Computed values

We ran transition-state theory on optB88-vdW//r²SCAN+rVV10 (no better than guessing on published processes) on the initial uptake of (1-ethyl-1,4-cyclohexadiene)(ethylbenzene)ruthenium with no inhibitor on oxidised Co, modelled as wurtzite CoO(0001) with 5.7 nm⁻² bridging OH, against amorphous SiO2 with 4.1 nm⁻² OH (10 Pa precursor partial pressure) (remark: r2SCAN+rVV10 missed its lab check on sticking probabilities; first steps on ideal surfaces, not a film's selectivity; one patch of a glass that a learned potential made; the limits are for a further step that takes 1 s or no time; the reference surface relaxed to a lower form; the slab has a lower form; this approach missed its lab check on selectivity; this method nearly closes the oxide's gap; uptake on SiO2 is rough; uptake on oxidised Co may be too low) and found that its lower bound on log₁₀(r_Co,ox/r_SiO2) for oxidized Co at 250 °C is -4.8, its lower bound on log₁₀(r_Co,ox/r_SiO2) for oxidized Co at 350 °C is -4.8, its log10 of the oxidized-Co/SiO2 uptake rate ratio, upper limit, at 250 °C is -0.2 and its log10 of the oxidized-Co/SiO2 uptake rate ratio, upper limit, at 350 °C is 1.1.